Computed values

Calculations on a (10-1)-oriented Ca6As2Se3 surface (space group C2/m, monoclinic) with PET-MAD, on structures that it relaxed and DFT didn't (remark: on (10−1), C next to As and Ca, O to Ca) yield an activation energy for dissociative chemisorption of CO(g) (ML potential energies and geometries) of 1.24 eV, an energy barrier for CO(ads) dissociation from a machine learning force field (MLFF), with structures optimised by the same model of 1.81 eV, a MLIP transition-state energy for CO dissociation on MLIP-relaxed structures of 1.24 eV and a MLIP energy of adjacent coadsorbed CO fragments (MLIP-relaxed structures) of 0.80 eV.